Computed values

Ag<sub>7</sub>(SeO<sub>3</sub>)<sub>4</sub> (P1, #1) | r2SCAN | net magnetic moment 0.00 μB/atom
Hg<sub>2</sub>Al<sub>4</sub>SnSiAs<sub>8</sub> (C2, #5) | r2SCAN+rVV10 | formation energy -0.31 eV/atom
PdTl2In (Cmce) | r2SCAN | bulk modulus 49 GPa
(10-10) HfPtGe surface (P6<sub>3</sub>mc, #186) | r2SCAN | surface energy 1.99 J/m2
La<sub>4</sub>Y<sub>2</sub>O<sub>9</sub> (C2/m, #12) | r2SCAN | bulk modulus 124 GPa
Zn<sub>4</sub>GaAlAs<sub>2</sub>Se<sub>4</sub> (Pm, #6) | r2SCAN | bulk modulus 67 GPa
Pb<sub>3</sub>BiTe<sub>4</sub> (Pm-3m, #221) | r2SCAN+rVV10 | formation energy -0.37 eV/atom
(311) CuBe<sub>2</sub> surface (Fd-3m, #227) | r2SCAN | surface energy 2.43 J/m2
Ac3AgS2 (P4/nmm) | r2SCAN+rVV10 | net magnetic moment 0.00 μB/atom
Mg<sub>2</sub>MoO<sub>5</sub> (C2/m, #12) | HSE06 | calculated least direct gap 4.36 eV
Cs<sub>7</sub>CaTe<sub>5</sub>F<sub>23</sub> (P-1, #2) | r2SCAN+rVV10 | net magnetic moment 0.00 μB/atom
Si<sub>2</sub>O<sub>3</sub>Cl<sub>2</sub> (I2<sub>1</sub>3, #199) | r2SCAN+rVV10 | formation energy -2.47 eV/atom
SrCaMg<sub>4</sub>N<sub>4</sub> (P-3m1, #164) | HSE06 | volume 13.6 Å³/atom
2H-barium nickelate | r2SCAN+rVV10 | density 6.24 g/cm³ | cohesive energy 5.16 eV/atom
CeCoO<sub>4</sub> (I4<sub>1</sub>/a, #88) | r2SCAN+U | volume 12.2 Å³/atom
CdBeSe2 (I-42d) | HSE06 | net magnetic moment 0.00 μB/atom
Sc<sub>2</sub>Tc<sub>3</sub>Si (P6<sub>3</sub>/mmc, #194) | r2SCAN | volume 16.3 Å³/atom
Ge8Se7S (P-1) | G₀W₀@r2SCAN | calculated band gap by G0W0 1.63 eV
CuCo<sub>5</sub>Te<sub>8</sub> (F-43m, #216) | r2SCAN | net magnetic moment 0.14 μB/atom
(001) W<sub>4</sub>ReAlSi<sub>4</sub> surface (P4/nmm, #129), slab: large | RPBE | adsorption energy of H by RPBE -0.34 eV
CsY<sub>2</sub>AgSe<sub>4</sub> (Cmcm, #63), elements: metals | r2SCAN+rVV10 | energy of the cheapest swap of two unlike atoms 1.81 eV
Ag<sub>15</sub>Ge<sub>2</sub>P<sub>15</sub>N<sub>32</sub> (P1, #1) | HSE06 | calculated band gap 2.74 eV
TiTa2O7 (P-1), (001) surface | r2SCAN | ionization energy 6.76 eV
Ti<sub>27</sub>S<sub>52</sub> (C2, #5) | r2SCAN+rVV10 (remark: the magnetic order is undecided) | net magnetic moment 0.01 μB/atom